First-principles data

At the optB88-vdW//rev-vdW-DF2 level, the reaction Ru(CH3C(CH)CHC(CH2)CH3)(dmpd)* → Ru(dmpd)* + CH3C(CH)CHC(CH2)CH3* on Ru(0001) (dmpd: 2,4-dimethylpentadienyl) (remark: this method puts whole depositions too far uphill) shows a reaction energy (each species adsorbed separately) of -0.37 eV.